{"compound": "Fe4Cu2Rb4O9", "space_group": "P-1, No. 2", "method": "r2SCAN+rVV10", "volume [Å³ per atom]": 17.4}